DFT results

exchange reaction WOF4(g) + GeH4(g) → WH(O)F3(g) + GeH3F(g) by transition-state theory with Eckart tunneling on PBE0-D3(BJ)//ωB97X-D3(BJ) (remark: not checked against measurements) → log10(k_∞/cm³ molecule⁻¹ s⁻¹) at 100 °C -28.5, log10(k_∞/cm³ molecule⁻¹ s⁻¹) at 200 °C -25.2, log10(k_∞/cm³ molecule⁻¹ s⁻¹) at 300 °C -23.1, log10(k_∞/cm³ molecule⁻¹ s⁻¹) at 400 °C -21.5
the gas-phase ligand exchange Pt(MeCp)(CH3)3 + SiH(CH3)3 → PtH(MeCp)(CH3)2 + Si(CH3)4 by transition-state theory with Eckart tunneling on PW6B95-D3(BJ)//ωB97X-D3(BJ) (remark: not checked against measurements; part of the path wasn't followed, so the barrier may be higher; a far lower saddle may exist; another path may be far faster) → log10(k_∞/cm³ molecule⁻¹ s⁻¹) at 100 °C -42.4, log10(k_∞/cm³ molecule⁻¹ s⁻¹) at 200 °C -36.9, log10(k_∞/cm³ molecule⁻¹ s⁻¹) at 300 °C -33.3, log10(k_∞/cm³ molecule⁻¹ s⁻¹) at 400 °C -30.7
gas-phase conversion of BCl2OCH3 to BCl(OCH3)2 via protonolysis by CH3OH with release of HCl by transition-state theory with Eckart tunneling on ωB97M-V//ωB97X-D3(BJ) (remark: this method missed its lab check on rates) → log10(k_∞/cm³ molecule⁻¹ s⁻¹) at 100 °C -17.9, log10(k_∞/cm³ molecule⁻¹ s⁻¹) at 200 °C -17.2, log10(k_∞/cm³ molecule⁻¹ s⁻¹) at 300 °C -16.7, log10(k_∞/cm³ molecule⁻¹ s⁻¹) at 400 °C -16.4
gas-phase protolysis Ti(N(CH3)2)4 + (CH3)2NNH2 → Ti(CH3N(CH3)NH)(N(CH3)2)3 + HN(CH3)2 by transition-state theory with Eckart tunneling on r2SCAN-D4//ωB97X-D3(BJ) (remark: the same calculation in ωB97M-V missed its lab check on rates) → log10(k_∞/cm³ molecule⁻¹ s⁻¹) at 100 °C -20.8, log10(k_∞/cm³ molecule⁻¹ s⁻¹) at 200 °C -20.0, log10(k_∞/cm³ molecule⁻¹ s⁻¹) at 300 °C -19.4, log10(k_∞/cm³ molecule⁻¹ s⁻¹) at 400 °C -18.9
gas-phase conversion of SiHF2N(CH3)2 to SiF3N(CH3)2 via protonolysis by HF with release of H2 by transition-state theory with Eckart tunneling on PW6B95-D3(BJ)//ωB97X-D3(BJ) (remark: the same calculation in ωB97M-V missed its lab check on rates) → log10(k_∞/cm³ molecule⁻¹ s⁻¹) at 100 °C -28.1, log10(k_∞/cm³ molecule⁻¹ s⁻¹) at 200 °C -25.1, log10(k_∞/cm³ molecule⁻¹ s⁻¹) at 300 °C -23.1, log10(k_∞/cm³ molecule⁻¹ s⁻¹) at 400 °C -21.6
gas-phase reaction MoO2Br2 + Si(OH)3(Si(OH)3) → MoO2(Si(OH)3)Br + SiBr(OH)3, second reactant: a molecular model of an oxygen vacancy, which is an Si-Si bond; surface modeled: silica by transition-state theory with Eckart tunneling on PW6B95-D3(BJ)//ωB97X-D3(BJ) (ωB97X-V for some structures) (remark: not checked against measurements; another of the model's groups binds in the highest saddle, which may lie too low; a far lower saddle may exist; another path may be far faster) → log10(k_∞/cm³ molecule⁻¹ s⁻¹) at 100 °C -27.7, log10(k_∞/cm³ molecule⁻¹ s⁻¹) at 200 °C -25.5, log10(k_∞/cm³ molecule⁻¹ s⁻¹) at 300 °C -24.1, log10(k_∞/cm³ molecule⁻¹ s⁻¹) at 400 °C -23.0
gas-phase conversion of RuCl4 to Ru(NH2NH)Cl3 via protonolysis by N2H4 with release of HCl by transition-state theory with Eckart tunneling on ωB97M-V//ωB97X-D3(BJ) (remark: this method missed its lab check on rates; in ωB97M-V at 300 °C it's limited by collisions, so only an upper bound; a ground state's spin is unsure; needs a change of spin, so may be far slower; overstated, as the saddle lies below the reactants) → log10 of the high-pressure-limit rate constant (cm³ molecule⁻¹ s⁻¹) for the triplet pathway at 100 °C -9.4, log10 of the high-pressure-limit rate constant (cm³ molecule⁻¹ s⁻¹) for the triplet pathway at 200 °C -9.3, log10 of the high-pressure-limit rate constant (cm³ molecule⁻¹ s⁻¹) for the triplet pathway at 300 °C -9.4, log10 of the high-pressure-limit rate constant (cm³ molecule⁻¹ s⁻¹) for the triplet pathway at 400 °C -9.5
the gas-phase protolysis Rh(MeCp)(chd) + CH3OH → Rh(CH3O)(chd) + MeCpH, MeCpH: 1-methylcyclopentadiene, chd: 1,3-cyclohexadiene by transition-state theory with Eckart tunneling on PBE0-D3(BJ)//ωB97X-D3(BJ) (remark: the same calculation in ωB97M-V missed its lab check on rates) → log10(k_∞/cm³ molecule⁻¹ s⁻¹) at 100 °C -32.3, log10(k_∞/cm³ molecule⁻¹ s⁻¹) at 200 °C -27.9, log10(k_∞/cm³ molecule⁻¹ s⁻¹) at 300 °C -25.4, log10(k_∞/cm³ molecule⁻¹ s⁻¹) at 400 °C -23.6
gas-phase abstraction Co(tmeda)Cl2 + NH2 → Co(CH3N(CH2)CH2CH2N(CH3)CH3)Cl2 + NH3, tmeda: tetramethylethylenediamine by transition-state theory with Eckart tunneling on ωB97M-V//ωB97X-D3(BJ) (remark: not checked against measurements) → log10(k_∞/cm³ molecule⁻¹ s⁻¹) at 100 °C -23.2, log10(k_∞/cm³ molecule⁻¹ s⁻¹) at 200 °C -21.8, log10(k_∞/cm³ molecule⁻¹ s⁻¹) at 300 °C -20.7, log10(k_∞/cm³ molecule⁻¹ s⁻¹) at 400 °C -19.9
abstraction reaction NH2 + Pt(acac)2 → NH3 + Pt(CH3C(O)CHC(CH2)O)(acac) (gas phase), acac: acetylacetonate by transition-state theory with Eckart tunneling on r2SCAN-D4//ωB97X-D3(BJ) (remark: not checked against measurements) → log10(k_∞/cm³ molecule⁻¹ s⁻¹) at 100 °C -13.1, log10(k_∞/cm³ molecule⁻¹ s⁻¹) at 200 °C -13.0, log10(k_∞/cm³ molecule⁻¹ s⁻¹) at 300 °C -12.9, log10(k_∞/cm³ molecule⁻¹ s⁻¹) at 400 °C -12.8
gas-phase insertion pathway from Si(CH3)4 + GeH2 to CH3GeH2Si(CH3)2CH3 by transition-state theory with Eckart tunneling on PBE0-D3(BJ)//ωB97X-D3(BJ) (remark: the same calculation in ωB97M-V missed its lab check on rates; may be far slower at low pressure) → log10(k_∞/cm³ molecule⁻¹ s⁻¹) at 100 °C -21.5, log10(k_∞/cm³ molecule⁻¹ s⁻¹) at 200 °C -19.9, log10(k_∞/cm³ molecule⁻¹ s⁻¹) at 300 °C -18.8, log10(k_∞/cm³ molecule⁻¹ s⁻¹) at 400 °C -18.0
gas-phase abstraction Mo((CH3)3CN)2Cl2 + CH3 → Mo(CH3C(CH2)(CH3)N)((CH3)3CN)Cl2 + CH4 by transition-state theory with Eckart tunneling on PBE0-D3(BJ)//ωB97X-D3(BJ) (remark: not checked against measurements) → log10(k_∞/cm³ molecule⁻¹ s⁻¹) at 100 °C -17.5, log10(k_∞/cm³ molecule⁻¹ s⁻¹) at 200 °C -16.7, log10(k_∞/cm³ molecule⁻¹ s⁻¹) at 300 °C -16.1, log10(k_∞/cm³ molecule⁻¹ s⁻¹) at 400 °C -15.7
the gas-phase ligand exchange Ta(N(CH3)2)5 + SiH2Cl2 → TaH(N(CH3)2)4 + SiHCl2N(CH3)2 by transition-state theory with Eckart tunneling on r2SCAN-D4//ωB97X-D3(BJ) (remark: not checked against measurements; overstated, as the saddle lies below the reactants) → log10(k_∞/cm³ molecule⁻¹ s⁻¹) at 100 °C -20.4, log10(k_∞/cm³ molecule⁻¹ s⁻¹) at 200 °C -19.8, log10(k_∞/cm³ molecule⁻¹ s⁻¹) at 300 °C -19.4, log10(k_∞/cm³ molecule⁻¹ s⁻¹) at 400 °C -19.1
the gas-phase protolysis RuCl4 + (CH3)3CNH2 → Ru((CH3)3CNH)Cl3 + HCl by transition-state theory with Eckart tunneling on ωB97M-V//ωB97X-D3(BJ) (remark: this method missed its lab check on rates; a ground state's spin is unsure) → log10(k_∞/cm³ molecule⁻¹ s⁻¹) at 100 °C -18.9, log10(k_∞/cm³ molecule⁻¹ s⁻¹) at 200 °C -18.1, log10(k_∞/cm³ molecule⁻¹ s⁻¹) at 300 °C -17.5, log10(k_∞/cm³ molecule⁻¹ s⁻¹) at 400 °C -17.1
gas-phase protolysis MoH2Cp2 + (CH3)3CNH2 → MoH((CH3)3CNH)Cp2 + H2 by transition-state theory with Eckart tunneling on PBE0-D3(BJ)//ωB97X-D3(BJ) (remark: the same calculation in ωB97M-V missed its lab check on rates) → log10(k_∞/cm³ molecule⁻¹ s⁻¹) at 100 °C -53.7, log10(k_∞/cm³ molecule⁻¹ s⁻¹) at 200 °C -45.6, log10(k_∞/cm³ molecule⁻¹ s⁻¹) at 300 °C -40.3, log10(k_∞/cm³ molecule⁻¹ s⁻¹) at 400 °C -36.5
exchange reaction MoOCl4(g) + Ga(CH3)3(g) → MoO(CH3)Cl3(g) + Ga(CH3)2Cl(g) by transition-state theory with Eckart tunneling on PBE0-D3(BJ)//ωB97X-D3(BJ) (remark: not checked against measurements; overstated, as the saddle lies below the reactants) → log10(k_∞/cm³ molecule⁻¹ s⁻¹) at 100 °C -15.6, log10(k_∞/cm³ molecule⁻¹ s⁻¹) at 200 °C -15.6, log10(k_∞/cm³ molecule⁻¹ s⁻¹) at 300 °C -15.5, log10(k_∞/cm³ molecule⁻¹ s⁻¹) at 400 °C -15.4
vapor-phase abstraction reaction of Ta(CH3)3Cl2 with oxygen atoms producing Ta(CH2)(CH3)2Cl2 and OH by transition-state theory with Eckart tunneling on PW6B95-D3(BJ)//ωB97X-D3(BJ) (remark: not checked against measurements; in ωB97M-V at 300 °C it's limited by collisions, so only an upper bound; overstated, as the saddle lies below the reactants; the pair may be trapped as a complex) → log10(k_∞/cm³ molecule⁻¹ s⁻¹) at 100 °C -9.2, log10(k_∞/cm³ molecule⁻¹ s⁻¹) at 200 °C -9.2, log10(k_∞/cm³ molecule⁻¹ s⁻¹) at 300 °C -9.2, log10(k_∞/cm³ molecule⁻¹ s⁻¹) at 400 °C -9.1
gas-phase protolysis Ni(CH2CHCH2)Cp + CH3C(O)OH → Ni(CH2CHCH2)(CH3C(O)O) + CpH by transition-state theory with Eckart tunneling on PW6B95-D3(BJ)//ωB97X-D3(BJ) (remark: the same calculation in ωB97M-V missed its lab check on rates; part of the path wasn't followed, so the barrier may be higher) → log10(k_∞/cm³ molecule⁻¹ s⁻¹) at 100 °C -24.3, log10(k_∞/cm³ molecule⁻¹ s⁻¹) at 200 °C -22.5, log10(k_∞/cm³ molecule⁻¹ s⁻¹) at 300 °C -21.2, log10(k_∞/cm³ molecule⁻¹ s⁻¹) at 400 °C -20.3
reaction of Sn(N(CH3)2)4 with BH3 in the gas phase to give SnH(N(CH3)2)3 and BH2N(CH3)2 by transition-state theory with Eckart tunneling on ωB97M-V//ωB97X-D3(BJ) (remark: not checked against measurements; in ωB97M-V at 300 °C it's limited by collisions, so only an upper bound; overstated, as the saddle lies below the reactants) → log10(k_∞/cm³ molecule⁻¹ s⁻¹) at 100 °C -9.2, log10(k_∞/cm³ molecule⁻¹ s⁻¹) at 200 °C -9.2, log10(k_∞/cm³ molecule⁻¹ s⁻¹) at 300 °C -9.1, log10(k_∞/cm³ molecule⁻¹ s⁻¹) at 400 °C -9.1
the gas-phase abstraction Al(C2H5)3 + O → Al(C2H4)(C2H5)2 + OH by transition-state theory with Eckart tunneling on r2SCAN-D4//ωB97X-D3(BJ) (remark: in ωB97M-V at 300 °C it's limited by collisions, so only an upper bound; overstated, as the saddle lies below the reactants; the pair may be trapped as a complex) → log10(k_∞/cm³ molecule⁻¹ s⁻¹) at 100 °C -9.2, log10(k_∞/cm³ molecule⁻¹ s⁻¹) at 200 °C -9.2, log10(k_∞/cm³ molecule⁻¹ s⁻¹) at 300 °C -9.1, log10(k_∞/cm³ molecule⁻¹ s⁻¹) at 400 °C -9.1
the gas-phase reaction MoOCl4 + Si(OCH3)(OSiH3)3 → Mo(OSi(OSiH3)3)(CH3O)Cl4, second reactant: a molecular model of a methoxy group; surface modeled: silica by transition-state theory with Eckart tunneling on r2SCAN-D4//ωB97X-D3(BJ) (ωB97X-V for some structures) (remark: not checked against measurements) → log10(k_∞/cm³ molecule⁻¹ s⁻¹) at 100 °C -24.0, log10(k_∞/cm³ molecule⁻¹ s⁻¹) at 200 °C -22.6, log10(k_∞/cm³ molecule⁻¹ s⁻¹) at 300 °C -21.7, log10(k_∞/cm³ molecule⁻¹ s⁻¹) at 400 °C -21.0
gas-phase protolysis MoH2(EtCp)2 + CH3OH → MoH2(CH3O)(EtCp) + EtCpH, EtCpH: 1-ethylcyclopentadiene by transition-state theory with Eckart tunneling on ωB97M-V//ωB97X-D3(BJ) (remark: this method missed its lab check on rates; part of the path wasn't followed, so the barrier may be higher) → log10(k_∞/cm³ molecule⁻¹ s⁻¹) at 100 °C -38.5, log10(k_∞/cm³ molecule⁻¹ s⁻¹) at 200 °C -33.7, log10(k_∞/cm³ molecule⁻¹ s⁻¹) at 300 °C -30.5, log10(k_∞/cm³ molecule⁻¹ s⁻¹) at 400 °C -28.2
gas-phase Nb(N(CH3)2)5 + N2H4 → Nb(N(CH3)2)4(NH2NH) + HN(CH3)2 by transition-state theory with Eckart tunneling on PW6B95-D3(BJ)//ωB97X-D3(BJ) (remark: the same calculation in ωB97M-V missed its lab check on rates) → log10(k_∞/cm³ molecule⁻¹ s⁻¹) at 100 °C -20.5, log10(k_∞/cm³ molecule⁻¹ s⁻¹) at 200 °C -19.5, log10(k_∞/cm³ molecule⁻¹ s⁻¹) at 300 °C -18.8, log10(k_∞/cm³ molecule⁻¹ s⁻¹) at 400 °C -18.3
the gas-phase protolysis Ni(EtCp)2 + HI → Ni(EtCp)I + EtCpH, EtCpH: 1-ethylcyclopentadiene by transition-state theory with Eckart tunneling on r2SCAN-D4//ωB97X-D3(BJ) (remark: the same calculation in ωB97M-V missed its lab check on rates) → log10(k_∞/cm³ molecule⁻¹ s⁻¹) at 100 °C -17.3, log10(k_∞/cm³ molecule⁻¹ s⁻¹) at 200 °C -16.7, log10(k_∞/cm³ molecule⁻¹ s⁻¹) at 300 °C -16.2, log10(k_∞/cm³ molecule⁻¹ s⁻¹) at 400 °C -15.8
the gas-phase oxidative addition Ir(hfac)(CO)2 + CH3OH → IrH(CH3O)(hfac)(CO)2, hfac: hexafluoroacetylacetonate by transition-state theory with Eckart tunneling on PW6B95-D3(BJ)//ωB97X-D3(BJ) (remark: the same calculation in ωB97M-V missed its lab check on rates; may be far slower at low pressure) → log10(k_∞/cm³ molecule⁻¹ s⁻¹) at 100 °C -36.7, log10(k_∞/cm³ molecule⁻¹ s⁻¹) at 200 °C -32.1, log10(k_∞/cm³ molecule⁻¹ s⁻¹) at 300 °C -29.0, log10(k_∞/cm³ molecule⁻¹ s⁻¹) at 400 °C -26.8
the gas-phase ligand exchange Sn(CH3)4 + AlCl3 → Sn(CH3)3Cl + Al(CH3)Cl2 by transition-state theory with Eckart tunneling on PW6B95-D3(BJ)//ωB97X-D3(BJ) (remark: not checked against measurements; overstated, as the saddle lies below the reactants) → log10(k_∞/cm³ molecule⁻¹ s⁻¹) at 100 °C -14.0, log10(k_∞/cm³ molecule⁻¹ s⁻¹) at 200 °C -14.2, log10(k_∞/cm³ molecule⁻¹ s⁻¹) at 300 °C -14.2, log10(k_∞/cm³ molecule⁻¹ s⁻¹) at 400 °C -14.2
exchange reaction Ti(CH3)Cl3(g) + Al(C2H5)3(g) → Ti(C2H5)Cl3(g) + Al(C2H5)2(CH3)(g) by transition-state theory with Eckart tunneling on PBE0-D3(BJ)//ωB97X-D3(BJ) (remark: not checked against measurements) → log10(k_∞/cm³ molecule⁻¹ s⁻¹) at 100 °C -17.9, log10(k_∞/cm³ molecule⁻¹ s⁻¹) at 200 °C -17.6, log10(k_∞/cm³ molecule⁻¹ s⁻¹) at 300 °C -17.3, log10(k_∞/cm³ molecule⁻¹ s⁻¹) at 400 °C -17.1
exchange reaction SiH2I2(g) + In(CH3)3(g) → SiHI2CH3(g) + InH(CH3)2(g) by transition-state theory with Eckart tunneling on PBE0-D3(BJ)//ωB97X-D3(BJ) (remark: not checked against measurements; part of the path wasn't followed, so the barrier may be higher) → log10(k_∞/cm³ molecule⁻¹ s⁻¹) at 100 °C -25.4, log10(k_∞/cm³ molecule⁻¹ s⁻¹) at 200 °C -23.4, log10(k_∞/cm³ molecule⁻¹ s⁻¹) at 300 °C -22.1, log10(k_∞/cm³ molecule⁻¹ s⁻¹) at 400 °C -21.1
gas-phase silylation reaction V(N(CH3)2)4 + SiH4 → V(N(CH3)2)3(SiH3) + HN(CH3)2 by transition-state theory with Eckart tunneling on PW6B95-D3(BJ)//ωB97X-D3(BJ) (remark: not checked against measurements) → log10(k_∞/cm³ molecule⁻¹ s⁻¹) at 100 °C -31.0, log10(k_∞/cm³ molecule⁻¹ s⁻¹) at 200 °C -26.9, log10(k_∞/cm³ molecule⁻¹ s⁻¹) at 300 °C -24.2, log10(k_∞/cm³ molecule⁻¹ s⁻¹) at 400 °C -22.3
exchange reaction Mo(CH2CHCH2)4(g) + Si2H6(g) → MoH(CH2CHCH2)3(g) + CH2CHCH2SiH2SiH3(g) by transition-state theory with Eckart tunneling on PBE0-D3(BJ)//ωB97X-D3(BJ) (remark: not checked against measurements; part of the path wasn't followed, so the barrier may be higher) → log10(k_∞/cm³ molecule⁻¹ s⁻¹) at 100 °C -30.0, log10(k_∞/cm³ molecule⁻¹ s⁻¹) at 200 °C -26.7, log10(k_∞/cm³ molecule⁻¹ s⁻¹) at 300 °C -24.5, log10(k_∞/cm³ molecule⁻¹ s⁻¹) at 400 °C -22.9
exchange reaction ReCl5(g) + SiH2Cl2(g) → ReHCl4(g) + SiHCl3(g) by transition-state theory with Eckart tunneling on PW6B95-D3(BJ)//ωB97X-D3(BJ) (remark: not checked against measurements; strong spin-orbit coupling is left out) → log10(k_∞/cm³ molecule⁻¹ s⁻¹) at 100 °C -22.2, log10(k_∞/cm³ molecule⁻¹ s⁻¹) at 200 °C -20.7, log10(k_∞/cm³ molecule⁻¹ s⁻¹) at 300 °C -19.7, log10(k_∞/cm³ molecule⁻¹ s⁻¹) at 400 °C -19.0
gas-phase silyl group transfer between BBr3 and Si2Cl6 producing BBr2SiCl3 and SiBrCl3 by transition-state theory with Eckart tunneling on PBE0-D3(BJ)//ωB97X-D3(BJ) (remark: not checked against measurements) → log10(k_∞/cm³ molecule⁻¹ s⁻¹) at 100 °C -47.2, log10(k_∞/cm³ molecule⁻¹ s⁻¹) at 200 °C -40.6, log10(k_∞/cm³ molecule⁻¹ s⁻¹) at 300 °C -36.2, log10(k_∞/cm³ molecule⁻¹ s⁻¹) at 400 °C -33.2